Computed values

When Te incorporated on the Se sublattice (Te(Se)) (site 5 of 5) in SnGe5SSe5 (Pm) (site fraction 1/10) is calculated with DFT-PBEsol (remark: doubtful: it relaxed to a cell whose proportions differ from the given one's by over 8%), the substitution energy is 0.38 eV. We ran vdW-DF on Cu2ZnSiS3Te (Cc) and found that its calculated band gap is 0.42 eV. When ZnIn5Te8 (C2) is calculated with DFT-PBEsol, the density of states within about 0.4 eV of the Fermi level is 0.372 states/eV per atom. We ran r2SCAN+rVV10 on the (0001) surface plane of TaNi3 (R-3m) (12.8 Å thick) and found that its density of states within about 0.2 eV of the Fermi level is 0.396 states/eV per atom. When the (11-20) surface of LaNiGe (P63/mmc) (8.2 Å film) is calculated with HISS (remark: doubtful: it includes the strain energy of another functional's geometry), the surface energy is 1.39 J/m2. We ran TPSS on W2Si (P-31m) and found that its density of states within about 0.4 eV of the Fermi level is 0.436 states/eV per atom. When the (100) surface of WMo8 (I4/mmm) (9.4 Å film) is calculated with PET-OMat-S (machine-learned potential), the surface energy is 3.15 J/m2. When a neutral O vacancy defect (Vac(O)) (site 3 of 3) in B-tantalum pentoxide (28-atom supercell) is calculated with DFT-HSE06, the calculated widest gap near the Fermi level is 2.646 eV and the calculated gap between filled and empty levels is 1.283 eV. Experimentally, undoped Ta2O5 (phase not stated) has a band gap of 4.0 eV (approximate). We ran DFT (LDA) on CaCu2Si (R-3m) and found that its density of states within about 0.2 eV of the Fermi level is 0.337 states/eV per atom, its mean Fermi velocity is 6.885 10⁵ m/s, its shear modulus (Hill average) is 44.96 GPa, its Young's modulus (Hill average) is 113.5 GPa, its elastic constant C11 is 216.3 GPa and its elastic constant C12 is 60.75 GPa. When C incorporated on the Si sublattice (C(Si)) (next to 4 Mo, 2 Si and 4 Ti) in Ti4Mo2Si5 (C2/c) (site fraction 1/20) is calculated with DFT-PBEsol, the substitution energy is 3.37 eV. When the (11-20) surface plane of CsGaBiH (P3m1) (6.8 Å thick) is calculated with AM05 (remark: doubtful: it includes the strain energy of another functional's geometry), the surface energy is 0.30 J/m2. We ran DFT (LDA) on a (101)-oriented slab of Fe2Co2Pd (around 11 Å in thickness, indices relative to the ordered structure's axes, outermost Co exchanged for Ir) and found that its calculated band gap is 0.00 eV. We ran DFT-PBEsol on Ru6Pt (P-3m1) and found that its elastic constant C33 is 637.7 GPa, its elastic constant C44 is 147.9 GPa and its Poisson's ratio (Hill average) is 0.275. We ran DFT-HSE06 on NiRh3Ag2Cu6 (I4mm) and found that its density of states within about 0.4 eV of the Fermi level is 0.398 states/eV per atom, its spin polarisation near the Fermi level is -38.04 % and its largest spin moment on one atom is 1.129 μB. When Nb substituting for Ti in TiRuPtAl (P4mm) (1 in 8) is calculated with DFT-PBEsol, the substitution energy is 1.40 eV. When P incorporated on the O sublattice (P(O)) in spinel nickel germanate (site fraction 1/32) is calculated with DFT-PBEsol, the net spin moment of the cell is 29 μB and the largest spin moment on one atom is 1.546 μB.